first intermediate in the aqueous cleavage of the Si-N bond of Si(OH)3-NHSiH3 (a cluster model of silicon nitride) by HF2⁻ with NH4⁺, 3 further explicit waters, etchant at 1 mol/L, its parts already together, associative path; at this point: adduct; B3LYP-D4/C-PCM; Si(central)–N(leaving) bond length: 1.730 Å; silicon–fluorine distance in the new bond: 1.781 Å; angle θ between the newly formed bond and the bond to the leaving group (LG): 88 deg
third saddle point on the path by which H3PO4 cleaves the Si–N bond of the silicon nitride model compound Si(NHSiH3)3-NH2 in water, 3 further explicit waters, etchant at 1 mol/L, associative path; at this point: Si-N breaks; B3LYP-D4/C-PCM; Si(central)–N(leaving) bond length: 2.880 Å; imaginary-mode frequency νi (magnitude): 46 1/cm
third transition state in the aqueous cleavage of the Si-N bond of Si(NH2)2(OH)-NHSiH3 (a cluster model of silicon nitride) by H3PO4 with H3O⁺, 3 further explicit waters, etchant at 1 mol/L, its parts already together, associative path; at this point: H transfer; B3LYP-D4/C-PCM; Si(central)–N(leaving) bond length: 1.939 Å; imaginary-mode frequency νi (magnitude): 756 1/cm
the fifth intermediate in the aqueous cleavage of the Si-N bond of Si(NH2)3-N(CH3)SiH3 (a cluster model of SiCN) by HF with H3O⁺, 3 further explicit waters, etchant at 1 mol/L, its parts already together, associative path; at this point: adduct; B3LYP-D4/C-PCM; Si(central)–N(leaving) bond length: 2.023 Å
first transition state in the aqueous cleavage of the Si-N bond of SiF3-N(SiH3)2 (a cluster model of silicon nitride) by HF2⁻ with NH4⁺, 3 further explicit waters, etchant at 1 mol/L, its parts already together, associative path; at this point: Si-F forms; B3LYP-D4/C-PCM; Si(central)–N(leaving) bond length: 1.685 Å; imaginary-mode frequency νi (magnitude): 90 1/cm; Si-F distance (forming bond): 2.444 Å; ∠(incoming group···central atom–leaving group): 82 deg
fifth intermediate in the aqueous cleavage of the Si-N bond of Si(NH2)3-N(SiH3)2 (a cluster model of silicon nitride) by water (helped by NH4⁺), 3 further explicit waters, etchant at 1 mol/L, associative path; at this point: adduct; B3LYP-D4/C-PCM; Si(central)–N(leaving) bond length: 1.957 Å
second transition state in the aqueous cleavage of the Si-N bond of SiF2-NH in the ring SiF2NH(SiH2NH)2 (a cluster model of silicon nitride) by HF2⁻, 3 further explicit waters, etchant at 1 mol/L, associative path; at this point: Si-O forms and H transfer; B3LYP-D4/C-PCM; Si(central)–N(leaving) bond length: 1.803 Å; imaginary-mode frequency νi (magnitude): 87 1/cm; Si-O distance (forming bond): 2.654 Å; ∠(incoming group···central atom–leaving group): 172 deg
third transition state in the aqueous cleavage of the Si-N bond of Si(OH)3-NH2 (a cluster model of silicon nitride) by water (helped by ethylenediamine), 3 further explicit waters, etchant at 1 mol/L, associative path; at this point: Si-N breaks; B3LYP-D4/C-PCM; Si(central)–N(leaving) bond length: 2.435 Å; imaginary-mode frequency νi (magnitude): 196 1/cm
the fourth intermediate in the aqueous cleavage of the Si-N bond of Si(NH2)2-NH in the ring Si(NH2)2NH(SiH2NH)2 (a cluster model of silicon nitride) by HF with H3O⁺, 3 further explicit waters, etchant at 1 mol/L, its parts already together, associative path; at this point: adduct; B3LYP-D4/C-PCM; Si(central)–N(leaving) bond length: 1.966 Å
the fourth intermediate in the aqueous cleavage of the Si-N bond of SiF3-NHSiH3 (a cluster model of silicon nitride) by H2F3⁻, 3 further explicit waters, etchant at 1 mol/L, associative path; at this point: adduct; B3LYP-D4/C-PCM; Si(central)–N(leaving) bond length: 1.983 Å; silicon–oxygen distance in the new bond: 1.783 Å; angle θ between the newly formed bond and the bond to the leaving group (LG): 88 deg
the fifth transition state in the aqueous cleavage of the Si-N bond of SiF3-N(SiH3)2 (a cluster model of silicon nitride) by water (helped by ethylenediamine), 3 further explicit waters, etchant at 1 mol/L, associative path; at this point: Si-N breaks; B3LYP-D4/C-PCM; Si(central)–N(leaving) bond length: 2.553 Å; imaginary-mode frequency νi (magnitude): 86 1/cm
first intermediate (IM1) in the aqueous reaction of the H2F3⁻ ion with Si(NH2)3-N(SiH3)2 (silicon nitride cluster model, Si-N cleavage), 3 further explicit waters, etchant at 1 mol/L, associative path; at this point: adduct; B3LYP-D4/C-PCM; Si(central)–N(leaving) bond length: 1.772 Å; silicon–fluorine distance in the new bond: 1.750 Å; angle θ between the newly formed bond and the bond to the leaving group (LG): 94 deg